Computed values

According to HSE06 (partly with r2SCAN force constants) + T-matrix and Boltzmann transport, a platinum atom occupying a carbon lattice site in 3C-SiC in F$\bar{4}$3m, no. 216 (q = +1, 1 unpaired spin, defect density 1e20 cm⁻³, without phonon-carrier scattering) (remark: the same calculation in r2SCAN missed its lab check on dopants that give free carriers; leaves out scattering by the defect's spin or reorientation; from a small supercell, whose images affect the defect strongly) has a phonon thermal conductivity at room temperature with the defect's mass mismatch but unchanged force constants of 168 W/m·K.